Calculated properties

amorphous Ru50Ti50 (without spin) was studied in RPBE on rescaled r²SCAN cells (remark: not checked against measurements; a learned potential made the glass), where its density (ρ) equals 7.88 g/cm^3.
Within r²SCAN+rVV10, Be-doped monoclinic ZrO₂ (P21/c) with Be on 9.38% of cation sites and charge-compensating vacancies on 4.69% of O sites (stress-free, one quasi-random Zr29Be3O61 cell) is found to have a density ρ of 5.416 g/cm^3 and an effective polar phonon frequency of 356 cm-1.
wz-Al₀.₇₅Sc₀.₂₅N with Zr and compensating vacancies on 6.25% and 2.08% of the cation lattice sites, respectively (stress-free, one quasi-random Al32Sc12Zr3N48 cell) was studied in r²SCAN+rVV10, where its density ρ equals 3.545 g/cm^3, its effective polar-mode frequency perpendicular to the c-axis equals 607 cm-1 and its effective frequency of polar phonons polarised along c equals 447 cm-1.
solid Cu2(C14H25N2O)2 (C14H25N2O has SMILES COC(=NC1CCCCC1)[N-]C1CCCCC1) (molecular crystal, space group P21/c, 2 formula units per primitive cell) was studied in rev-vdW-DF2, where its density ρ equals 1.420 g/cm^3, its unit-cell length along the unique axis equals 11.192 Å and its Γ-point frequency of the lowest optical branch equals 32 cm-1.